First-principles data

gaseous Rh(allyl)2, name: bis(allyl)rhodium / ωB97M-V//ωB97X-D3(BJ) (remark: spin-contaminated) / change in the cation's energy on relaxing from the neutral's geometry: -1.18 eV
surface reaction Nb(N(CH₃)₂)(ads) → Nb(ads) + N(CH₃)₂(ads) on NbSi₂(10-12) (Si termination) / harmonic transition-state theory on RPBE//rev-vdW-DF2 / log10 of the forward rate constant in s⁻¹ (200 °C): -2.1 / log10 of the forward rate constant in s⁻¹ (300 °C): 0.3 / log10 of the forward rate constant in s⁻¹ (400 °C): 2.0
gaseous TaCl4(NEtMe), name: tetrachloro(ethylmethylamido)tantalum / ωB97M-V//ωB97X-D3(BJ) / Ta 5d share of the extra electron's orbital in the relaxed anion: 74 % / Cl 3p share of the extra electron's orbital in the relaxed anion: 16 % / share of the extra electron's orbital in the relaxed anion that lies outside the free atoms' occupied shells: 7 % / root-mean-square radius of the extra electron's orbital in the relaxed anion: 1.7 Å
HfZrO₄ in #7, H-Sc pair (Hᵢ–Sc_Hf), polar orthorhombic phase, Hf and Zr in alternate (001) planes, charge +1, C1 symmetry, local vibrational mode: the 3rd highest of 3, a bend or wag of H across its bond to O / r2SCAN (remark: may lie within the host's longitudinal optical band) / share of the mode's kinetic energy (on the defect's H): 0.83 / share of the mode's kinetic energy (on an O 0.98 Å from the defect's H): 0.05
isolated neutral La–Pt atom pair, lowest-energy electronic solution found, vs. two non-interacting atoms / scalar-relativistic Hartree-Fock (remark: not checked against measurements; lacks spin-orbit coupling, which matters here) / interaction energy (2 Å apart): 0.421 eV / interaction energy (2.2 Å apart): -1.353 eV
SiF₂CH₃_ads → SiFCH₃_ads + F_ads on silicon-terminated Mo₃Si(110) / rev-vdW-DF2 / Si-F distance in the transition state (breaking bond): 2.66 Å / magnitude of the transition state's imaginary frequency (rigid slab): 45 cm-1 / net Bader charge on the adsorbate in the transition state: -0.72 e / zero-point correction to the forward barrier: -0.03 eV
amorphous indium gallium zinc oxide with an atomic ratio of In:Ga:Zn = 2:1:2, Zn atom (bonded to 4 O; to 5 O without the defect; 2.79 Å from the defect) at an O vacancy (charge +2; the missing O was bonded to 2 In and 1 Zn; nearest metals In at 2.3 Å, In at 2.4 Å, Zn at 2.8 Å, In at 2.8 Å and In at 3.1 Å) / r2SCAN (remark: not checked against measurements; a learned potential made the glass; without the cell's charged background, about 0.2 eV higher per unit of positive charge; with the core hole its sign may differ) / initial-state Zn 1s binding-energy shift (relative to its element's mean in the defect-free film): 0.33 eV / initial-state Zn 1s binding-energy shift (relative to the same atom without the defect): 0.43 eV
interstitial O in amorphous In-Ga-O with an In/Ga atomic ratio of 1/5, at a site where it rests at charge 0 as a peroxide ion, with O bonded to Ga at 1.94 Å, Ga at 1.95 Å, and O bonded to Ga at 1.94 Å, Fermi level at the conduction band minimum, against ½O2 / r2SCAN (remark: a learned potential made the glass; not checked against measurements, and a related check on crystals missed; one site in one model; includes a lasting rearrangement of the glass) / formation energy (charge -2): -1.24 eV
a free-standing (111) film of 2 cation layers cut from monoclinic (P21/c) ZrO2, with 4 × (O replaced by 2 F) on each face per 49 Å² cell / HSE06 on r2SCAN+rVV10 geometries (remark: this method missed its lab check; the k-mesh can miss a band edge) / ionisation energy (from the bulk band edge, mean of both faces): 10.89 eV
α-cristobalite SiO2(101) with 4.9 single silanols per nm², C atom (in C10H12HfLaO3; bonded to H, 2 C and La; one of 10 alike) of the adsorbed product of the step Hf-O-H* + LaCp3 → Hf-O-La(C5H5)2* + CpH (earlier: HfCl4 binds at O-H and loses Cl as HCl, then H2O replaces the grafted group's Cl with OH, releasing HCl (three times)), coverage 0.61 per nm² / r2SCAN ΔSCF on r2SCAN+rVV10 geometries (remark: not checked against measurements; the product may have lower forms) / initial-state part of the C 1s shift (relative to C bonded to H, 2 C and La in gaseous LaCp3): 0.64 eV
amorphous indium gallium zinc oxide with an atomic ratio of In:Ga:Zn = 2:1:3, Ga atom (bonded to 4 O; to 5 O without the defect; 2.27 Å from the defect) at an O vacancy (charge +2; the missing O was bonded to 2 In, 1 Ga and 1 Zn; nearest metals In at 2.2 Å, Ga at 2.3 Å, In at 2.3 Å, Zn at 2.9 Å and Zn at 3.4 Å) / r2SCAN (remark: such values missed their lab check; a learned potential made the glass; includes a lasting rearrangement of the glass; the sign means little, as η is near 1) / quadrupole coupling C_Q of ⁷¹Ga: -12.0 MHz / field-gradient asymmetry η: 0.97
zinc blende GaN with As on 8.33% of the anion sites, Ga₄₈N₄₄As₄ supercell, zero stress / r2SCAN+rVV10 / volume per cation site: 24.04 Å³
diamond cubic Si in #227, interstitial Ar atom (Arᵢ), charge state q = 0 / HSE06 (partly with r2SCAN force constants) + T-matrix (remark: not checked against measurements) / resonant phonon-scattering frequency: 7.7 THz
clean TiSi₂(001) with the C54 structure, reaction [C5H7O2]* + Ru(tmm)(CO)3 → [C5H7O2]Ru(tmm)(CO)2* + CO (Ru(tmm)(CO)3 = tricarbonyl(trimethylenemethane)ruthenium) at a full inhibitor layer of acetylacetone (enol) (bound by Hacac → C5H7O2* + H*; 2.6 per nm²), cell footprint 1.57 nm² / optB88-vdW//r2SCAN+rVV10 (remark: not checked against measurements; a higher saddle may lie on the way; from a constrained structure, not a true saddle; the slab has a lower form) / transition-state energy (relative to the separated reactants): 2.01 eV / activation barrier (from the adsorbed state): 2.66 eV
the reaction CH3NH2* → CH3* + NH2* on Si-terminated PtSi(011) (axes b < a < c) / harmonic transition-state theory on RPBE//rev-vdW-DF2 / log10 of the forward rate constant in s⁻¹ (200 °C): -4.7 / log10 of the forward rate constant in s⁻¹ (300 °C): -1.5 / log10 of the forward rate constant in s⁻¹ (400 °C): 0.7 / log10 of the backward rate constant in s⁻¹ (300 °C, per site at unit coverages): -15.7 / log10 of the reaction probability per collision from the gas (300 °C): -11.2
surface reaction AlH(CH₃)₂* + TiF₄* → AlH(CH₃)₂F* + TiF₃* on the Al-terminated γ-TiAl(110) surface / rev-vdW-DF2 / Ti-F distance in the transition state (breaking bond): 2.33 Å / Al-F distance in the transition state (forming bond): 2.03 Å / magnitude of the transition state's imaginary frequency (rigid slab): 66 cm-1 / net Bader charge on the adsorbate in the transition state: -2.34 e / zero-point correction to the forward barrier: 0.01 eV